DFT results

An ordered monolayer of the phosphonic acid C6H7O3P (R-PO(OH)2 → RPO3H* + ½ H2, R = phenyl) on bare Al(111) (3.63 molecules per nm², 1 per cell) was studied in r2SCAN+rVV10 on rev-vdW-DF2 geometries (remark: this kind of calculation missed its lab check; such changes were mostly too negative; a thicker slab binds a little more weakly), where its ΔΦ equals -1.89 eV. Within rev-vdW-DF2, an ordered monolayer of the thiol C11H25NS (R-SH → RS* + ½ H2, R = 11-aminoundecyl) on adsorbate-free Pt(111) surface (3.75 molecules per square nanometre, with 1 in the computational cell) (remark: this kind of calculation missed its lab check; such changes were mostly too negative) is found to have a ΔΦ of -1.89 eV. An ordered monolayer of the alcohol C12H26O (R-OH → RO* + H*, R = dodecyl, H* on a surface anion) on bare tetragonal SrTiO3(001), TiO2-ended (4.95 molecules per nm², 3 per cell) was studied in BEEF-vdW on rev-vdW-DF2 geometries (remark: this kind of calculation missed its lab check; such changes were mostly too negative; protons moved, so the layer isn't quite the equation's product), where its vacuum level shift ΔE_vac on coating, excluding band bending equals -1.12 eV.